Calculated properties

When reacted tricarbonyl(1,3-cyclohexadiene)ruthenium (split into C8H8O2Ru (on Ru) and CO (on Ru)) on bare Ru(0001) surface (adsorbate coverage of 0.99 per nm²) is calculated with r2SCAN on r2SCAN+rVV10 geometries (remark: other products may be lower), the work function Φ of the adsorbate/substrate system is 4.48 eV.